{"compound": "trigonal B2Pt6Y", "space_group": "#162", "method": "r²SCAN+SOC", "density of electronic states g(E) within roughly 0.4 eV on either side of the Fermi level [states/eV per atom]": 0.301}
{"compound": "trigonal Al8CaSr3", "space_group": "#156", "system": "La_{Sr} (next to 12 Al and 4 Sr), 1 in every 9 substituted", "method": "PBEsol", "ΔE_sub [eV]": -0.7}
{"compound": "MnFe2Co3", "space_group": "P4/mmm", "system": "(101) surface, 10.7 Å film", "method": "PBEsol", "net magnetization [μB per atom]": 2.3}
{"compound": "cubic Ca8N4P", "space_group": "#216", "system": "(001) surface plane, 15.7 Å thin film", "method": "HSE06", "calculated energy band gap [eV]": 0.0}
{"compound": "Sr8In2P", "space_group": "P-1", "system": "neutral Sr vacancy (6-fold site), 33-atom cell", "method": "r2SCAN", "maximum change in position of a host atom [Å]": 1.252}
{"compound": "tetragonal BGeNaO4", "space_group": "#82", "system": "(100) surface plane, 4.8 Å thin film", "method": "PBEsol", "IP [eV]": 5.8}
{"compound": "tetragonal O6ScTaZr", "space_group": "#102", "system": "(100) surface plane, 7.2 Å thin film", "method": "r2SCAN", "electron affinity [eV]": 4.0}
{"compound": "BaScZn2", "space_group": "P4/mmm", "system": "(110) surface, 7.5 Å film", "method": "EV93", "density of electronic states g(E) within roughly 0.2 eV on either side of the Fermi level [states/eV per atom]": 1.055}